Computed values

* Rb2Zn2OS2 (space group C2/m), neutral missing sulfur atom (v_{S}), 28-atom simulation cell: DFT-LDA theoretical maximum bandgap in the neighbourhood of the Fermi energy 1.202 eV, theoretical gap between the highest occupied and lowest unoccupied levels 1.202 eV